Simulation summary

compound, space group, case, functional, remark, result
bare (1̄11) surface of monoclinic HfO₂, -, "F atom (bonded to W, and to Hf of the surface; one of 2 alike) of intact adsorbed WF6, adsorption density 0.76 nm⁻²", PBEsol ΔSCF on r2SCAN+rVV10 geometries, "not checked against measurements; at best metastable, as a reacted form is lower", ΔBE(F 1s) vs. F bonded to W in WF₆(g) -3.12 eV
clean α-Al₂O₃(0001) slab, -, "F atom (bonded to C; one of 2 alike) of intact adsorbed CF3COOH, adsorption density 0.73 nm⁻²", HSE06 ΔSCF on r2SCAN+rVV10 geometries, "not checked against measurements; at best metastable, as a reacted form is lower; a bond of the surface opens", ΔBE(F 1s) vs. F bonded to C in CF₃COOH(g) -0.88 eV
wurtzite GaN, P63mc, "Al on Ga's site next to interstitial F, charge -1, atom: F with 1 Al at 1.81 Å, 2 Ga at 2.00 to 2.01 Å and 3 N at 2.27 to 2.34 Å, part of the defect", HSE06 ΔSCF on r2SCAN geometries, "such values missed their lab check, which had only other elements", F 1s XPS chemical shift vs. F on the N site (q = +2) -3.19 eV
"hydroxylated α-cristobalite SiO₂(101) (single silanols, 4.9 OH/nm²)", -, "F atom (bonded to Ge; accepting an H bond from O; one of 3 alike) of intact adsorbed GeF4, adsorption density 0.61 nm⁻²", PBEsol ΔSCF on r2SCAN+rVV10 geometries, "not checked against measurements; at best metastable, as a reacted form is lower", ΔBE(F 1s) vs. F bonded to Ge in GeF₄(g) -1.76 eV
Ru(0001) (clean surface), -, "F atom (bonded to S; one of 2 alike) of intact adsorbed SF4, adsorption density 0.99 nm⁻²", PBEsol ΔSCF on r2SCAN+rVV10 geometries, "not checked against measurements; at best metastable, as a reacted form is lower", F 1s XPS chemical shift from F in the 1.56 Å F–S bond of gas-phase SF₄ (work function of the adsorbate-free surface added) -5.33 eV
adsorbate-free Si(100) with buckled Si-Si dimers in a p(2×2) arrangement, -, "F atom (bonded to Si, and to Si of the surface) of intact adsorbed SiMe3F, adsorption density 0.85 nm⁻²", PBEsol ΔSCF on r2SCAN+rVV10 geometries, "not checked against measurements; at best metastable, as a reacted form is lower", core-level F 1s binding-energy shift (relative to F bonded to Si in gaseous SiMe3F) 0.49 eV
W(110) (clean surface), -, "F atom (in FS; bonded to S) of reacted SF6 (split into FS (on W) and 5 × F (on W)), adsorption density 0.88 nm⁻²", r2SCAN ΔSCF on r2SCAN+rVV10 geometries, not checked against measurements; other products may be lower, "BE(F 1s) + Φ(adsorbate-free surface) − BE(F 1s, F bonded to S in SF₆ gas) -7.13 eV; initial-state component of the F 1s binding energy shift with respect to F bound to S in gaseous SF₆, vacuum-referenced by adding the adsorbate-free surface's work function -2.35 eV; final-state term of ΔBE(F 1s) vs. F bonded to S in gas-phase SF₆, after adding the work function Φ of the adsorbate-free surface -4.78 eV"
Mo(110) (clean surface), -, "F atom (bonded to 3 Mo of the surface) of reacted HF (split into F (on Mo) and H (on Mo)), adsorption density 0.89 nm⁻²", r2SCAN ΔSCF on r2SCAN+rVV10 geometries, not checked against measurements; other products may be lower, "BE(F 1s) + Φ(adsorbate-free surface) − BE(F 1s, F bonded to H in HF gas) -5.04 eV; initial-state component of the F 1s binding energy shift with respect to F bound to H in gaseous HF, vacuum-referenced by adding the adsorbate-free surface's work function 0.71 eV; final-state term of ΔBE(F 1s) vs. F bonded to H in gas-phase HF, after adding the work function Φ of the adsorbate-free surface -5.75 eV"
clean NiSi(010) surface (indexed in Pnma with b as the shortest axis), -, "F atom (bonded to Si of the surface) of reacted CH2F2 (split into CH2F (on Si) and F (on Si)), adsorption density 0.89 nm⁻²", r2SCAN ΔSCF on r2SCAN+rVV10 geometries, "not checked against measurements; the thin slab distorts; the surface is metastable, as it has a lower form; other products may be lower", "BE(F 1s) + Φ(adsorbate-free surface) − BE(F 1s, F bonded to C in CH₂F₂ gas) -3.88 eV; initial-state component of the F 1s binding energy shift with respect to F bound to C in gaseous CH₂F₂, vacuum-referenced by adding the adsorbate-free surface's work function -0.43 eV; final-state term of ΔBE(F 1s) vs. F bonded to C in gas-phase CH₂F₂, after adding the work function Φ of the adsorbate-free surface -3.45 eV"
bare amorphous InGaZnO₄ substrate, -, "F atom (bonded to Ga of the surface; F-surface Ga 1.74 Å) of reacted XeF2 (split into Xe (on Zn) and 2 × F (on Ga)), adsorption density 0.86 nm⁻²", HSE06 ΔSCF on r2SCAN+rVV10 geometries, "not checked against measurements; one small patch, and a learned potential made the glass; other products may be lower", ΔBE(F 1s) vs. F bonded to Xe in XeF₂(g) -1.00 eV